Calculated properties

Mo3Ir (Pm-3n) by r2SCAN → density 13.01 g/cm³, energy above competing phases 75 meV/atom, cohesive energy 6.10 eV/atom, states at Fermi level 1.10 per eV per atom
monoclinic La2 Mg1 O6 Sn1 (No. 14) by PBE → density 6.42 g/cm³, energy above competing phases 11 meV/atom, cohesive energy 5.97 eV/atom